DFT results

Calculations on a defect pair of Ta substituting for Hf and Al substituting for Hf in polar orthorhombic hafnia (#29) (charge +1, spin 1/2, about C1 symmetry, nucleus: Ta with 7 O at 1.93 to 2.26 Å, part of the defect, 4.19 Å from the atom with the most spin) with HSE (remark: transition-metal guests' couplings missed their lab check; the electron may be partly the host's own; the isotropic part lacks core polarization; in a test radical the isotropic part was over 25% off the all-electron value) yield an anisotropic hf constant b(¹⁸¹Ta) (defined by A∥ = a + 2b) of 0.32 MHz.

With DD-PBE0 on HSE06 geometries, we obtain for the Ta interstitial in alpha-aluminum oxide (charge +2, spin 1/2, about Ci symmetry, nucleus: Ta with 6 O at 2.08 to 2.11 Å and 2 Al at 2.33 Å, part of the defect and with the most spin) (remark: transition-metal guests' couplings missed their lab check; this charge is never the stable one; the orbital term is left out, and may be large; the isotropic part lacks core polarization) an anisotropic hf constant b(¹⁸¹Ta) (defined by A∥ = a + 2b) of -62.9 MHz.